Simulation summary

HSE06+D3 gives GaBN2 (space group P-6m2) (P = 4 GPa) a CBM effective mass of 0.51 m0.

PBEsol predicts that MgBeSi2As4 (space group I-4) (-3% biaxial strain parallel to (001), zero out-of-plane strain) (remark: doubtful) has a CBM effective mass of 0.38 m0.